A neutral Ga vacancy in Hf5Ga2Sb (space group Fmmm) (32-atom cell, from the pure elements) was studied in DFT (r2SCAN), where its E_f equals 2.92 eV.
A neutral vanadium vacancy defect (next to 8 V) in V3Ru (space group Fm-3m) (ruthenium-rich, 32 atoms/cell) was studied in DFT (r2SCAN), where its E_f equals 1.98 eV.
A neutral tellurium antisite on the silver site in AgTl3Te2 (space group P2_1/c) (24-atom supercell, elemental reference states) was studied in DFT-PBEsol, where its E_f equals 0.87 eV.
A neutral arsenic vacancy defect (site 1 of 2) in ordered GaAs0.4Sb0.6 (space group Cm) (30-atom supercell, elemental reference states) was studied in hybrid DFT (HSE06) (remark: doubtful: it includes the strain energy of another functional's geometry), where its E_f equals 3.89 eV.